Computed values

Task: estimate the HSE06 result for Ta$_3$Fe$_3$Ni$_3$AlGa$_2$ [Imm2, no. 44] (remark: doubtful: it includes the strain energy of another functional's geometry).
Answer: energy of mixing ΔE$_{mix}$ (reference states: TaFeNiAl and TaFeNiGa, both in space group F-43m) -0.353 meV/atom